| crystal | space group | system | theory | result |
|---|---|---|---|---|
| dhcp Al | - | under biaxial strain of +3% in the (0001) plane | PW91 | mean density of states in a window of roughly ±0.2 eV centred on E_F 0.423 states/eV per atom; ⟨v_F⟩ 12.68 10⁵ m/s |
| TaNbP2 | Pmm2 | - | r²SCAN | mean density of states in a window of roughly ±0.2 eV centred on E_F 0.165 states/eV per atom |